Simulation summary

| Compound | Space group | System | Theory | Remark | Result | experimental value |
|---|---|---|---|---|---|---|
| Zn4InAlAs2Se4 | C2 | - | r²SCAN | - | net magnetization 0.00 μB/atom | - |
| CsSc2OTe2 | P4/mmm | - | PBEsol | - | V/N 26.6 Å3/atom | - |
| Pr1 Rh1 S3 | Pnma, #62 | U: 5, valence: 3 | r²SCAN+U, with Pr³⁺ and U = 5 eV | - | band gap calculated using r²SCAN+U with explicit 4f electrons 0.72 eV | - |
| F6 Na3 Tl1 | P2_1/c, #14 | - | HSE06 | - | calculated band gap 5.60 eV | - |
| Al5 Ir3 Li4 | Imm2, #44 | - | r²SCAN | - | calculated band gap 0.00 eV | - |
| Ba4Ce4O11(O2) | Pm | - | r²SCAN | - | calculated band gap 2.35 eV | - |
| Bi8 F1 In3 O27 Ru1 Ta4 | P1, #1 | - | HSE06 | - | V/N 14.3 Å3/atom | - |
| (CO2)2(SO3) | P21 | - | HSE06 | - | calculated band gap 6.24 eV | - |
| N1 Re1 Ta2 | R-3m, #166 | - | r²SCAN | - | net magnetization 0.00 μB/atom | - |
| Dy2 O4 | P-3m1, #164 | - | r²SCAN | - | formation enthalpy -3.15 eV/atom | - |
| gadolinium cuprate (1 0 5) surface | I4/mmm, #139 | - | r²SCAN+U+rVV10 | may be polar | surface energy γ 1.40 J/m² | - |
| alpha-PbO2-type stannic oxide | Pbcn, #60 | - | r²SCAN | - | formation enthalpy -1.85 eV/atom | SnO2 (rutile, P42/mnm): formation enthalpy -138.8 kcal/mol |
| Er3As5O12 | P1 | (100) surface | r²SCAN | may be polar | surface energy γ 0.72 J/m² | - |
| CaZn(CO3)2 | P-4n2 | - | PBE0 | - | net magnetization 0.00 μB/atom | - |
| Ac2 Fe1 Ga1 O6 | C2/m, #12 | - | HSE06 | - | formation enthalpy -2.74 eV/atom | - |
| fluorite-type copper dialuminide (2 1 0) surface | - | - | r²SCAN | - | surface energy γ 1.58 J/m² | - |
| Nd1 Os1 Si3 (1 1 2) surface | I4mm, #107 | - | r²SCAN | - | surface energy γ 1.53 J/m² | - |
| Ga2 Mg3 O18 Te4 | P321, #150 | - | HSE06 | - | calculated smallest valence-to-conduction band separation at the same k-point 3.24 eV; calculated energy gap including spin-orbit interaction 3.19 eV | - |
| BaZr2As | Cmcm | - | r²SCAN | - | V/N 31.3 Å3/atom | - |
| Cd1 Hf2 Hg1 O6 | R3, #146 | - | HSE06 | - | net magnetization 0.00 μB/atom | - |
| Ca8 Ge11 O32 Pd1 | C2/m, #12 | - | HSE06 | - | calculated energy gap including spin-orbit interaction 4.39 eV; density 4.74 g/cc; E_hull (compound itself excluded from the hull) 14 meV per atom | - |
| Ba2 O5 Sc2 | Ima2, #46 | - | PBE0 | - | net magnetization 0.00 μB/atom | - |
| K1 La3 Sn1 Te3 | P2_1/m, #11 | - | r²SCAN+rVV10 | - | net magnetization 0.00 μB/atom | - |
| cubic pyrochlore calcium pyrotantalate (3 3 1) surface | - | - | r²SCAN | may be polar | surface energy γ 1.58 J/m² | - |
| Al1 O6 V3 | R-3, #148 | - | HSE06 | - | calculated band gap 3.14 eV | - |
| Bi2 Ca1 Th1 | P4/mmm, #123 | - | r²SCAN | - | incompressibility 55 GPa | - |
| Cs3Ba2Ca8Ge4As2 | I4/mmm | - | r²SCAN+rVV10 | - | V/N 36.0 Å3/atom | - |
| C12 Ga2 Li5 | P-3m1, #164 | - | r²SCAN+rVV10 | - | formation enthalpy -0.09 eV/atom | - |
| Cr1 Fe1 In2 O6 | Ibca, #73 | - | HSE06 | - | calculated band gap 3.18 eV | - |
| Cu2 S4 Sr1 Th1 | P2/m, #10 | - | DD-r²SCANH with spin-orbit coupling | - | calculated band gap 3.07 eV | - |
| Ca1 Nb3 O6 (0001) surface | P6_322, #182 | - | r²SCAN | - | surface energy γ 1.14 J/m² | - |
| Ca4 Na2 O4 Sn3 Sr5 (1 1 0) surface | Cmmm, #65 | - | r²SCAN | on (110), with the saddle 0.46 eV below the gas | NH3 dissociation barrier starting from the gas-phase molecule at the r2SCAN level 0.00 eV | - |